Computed values

At the r2SCAN+rVV10 level, an unsupported 6-cation-layer (111) slab cleaved from ferroelectric o-HfO2 (Pca21) (P ∥ c, 1 × (OH⁻ at +P, H⁺ at −P), 2 Al_Hf + 1 V_O per 45 Å² cell, dopants in the −P surface cation layer) (remark: not checked against measurements; includes a lasting rearrangement of the host) shows a reaction energy for Al doping from corundum with monoclinic HfO2 as the by-product of 0.665 eV per Al.
At the r²SCAN level, a B_Al-V_N pair in aluminum nitride (charge +1, Cs symmetry, atom: the defect's B, with 3 N as neighbours) shows a highest local vibrational mode (LVM) frequency with only this atom allowed to move of 808 cm^-1, an Einstein wavenumber along the intermediate principal axis (all other atoms fixed) of 805 cm^-1 and an Einstein wavenumber along the softest principal axis (all other atoms fixed) of 632 cm^-1.
At the rev-vdW-DF2 level, a single Pt adatom on monolayer WS2 under 1.5% of biaxial tension (remark: the same calculation in r2SCAN+rVV10 missed its lab check on barriers) shows a lowest hopping diffusion barrier of 0.578 eV.
According to PBEsol ΔSCF on r2SCAN+rVV10 geometries, a surface Ge atom (bonded to 3 Ge, and to C of the adsorbate; 0.5 Å below the adsorbate-free surface's top heavy atom) beside the adsorbed product of the step MgCp2 → Mg(C5H5)* + C5H5* on pristine p(2×2)-reconstructed Ge(100) with buckled dimers (surface coverage 0.78 nm⁻²) (remark: its lab check passed, but had no case like this; a 3p hole stands in for the 3d one; the product may have lower forms) has a binding energy E_b of the germanium 3d5/2 level with respect to the vacuum level of the surface without adsorbates (calibrated to one measured line) of 34.14 eV and a Ge 3d5/2 CLS relative to the substrate component of 0.32 eV.
According to r2SCAN+rVV10, a gain peak (mostly the C-O stretch of O bonded to C and Mo) in the infrared difference spectrum (after less before, reacting groups only, field normal to the surface, 20 cm-1 line width) of the step W(CO)6 → W(CO)5* + CO* on bare molybdenum (110) substrate (computational cell 1.1 nm² in area) (remark: not checked against measurements; the product may have lower forms) has an infrared intensity per cell of a single line as high as the gain peak of 6.8 km/mol.
According to r²SCAN, an O atom (bonded to 3 In and 1 Zn; 3.72 Å from the defect) at an O vacancy (charge 0; the missing O was bonded to 1 In and 3 Zn; nearest metals In at 1.7 Å, Zn at 1.8 Å, Zn at 2.1 Å, Zn at 2.5 Å and In at 3.3 Å) in amorphous indium-zinc oxide (1:3 In:Zn) (remark: not checked against measurements; a learned potential made the glass; it may ionize in a larger cell; with the core hole its sign may differ) has an initial-state O 1s core-level binding energy shift relative to the O average in the defect-free film of -0.41 eV and an initial-state O 1s core-level binding energy shift relative to the same atom in the defect-free structure of -0.05 eV.
At the RPBE//rev-vdW-DF2 level, Al(CH3)2 adsorbed on Al/Sc-terminated Al3Sc(111) precovered with 8.6 Br per nm² (1.16 nm² cell) (remark: the same calculation in rev-vdW-DF2 missed its lab check on clean surfaces; the layer rearranges into a higher form than its reference, and a lower one may exist; an adsorbed state may be short-lived; it binds differently on the clean surface) shows a change in adsorption energy relative to the clean surface (positive = weaker binding) of 0.22 eV.
According to BEEF-vdW on rev-vdW-DF2 geometries, an ordered monolayer of the phosphonic acid C10H6F17O3P (R-PO(OH)2 → RPO3H* + ½ H2, R = 1H,1H,2H,2H-perfluorodecyl) on adsorbate-free Pt(111) surface (3 × 10¹⁴ molecules/cm², 1 per cell) (remark: this kind of calculation missed its lab check; such changes were mostly too negative) has a ΔWF upon coating of 0.02 eV.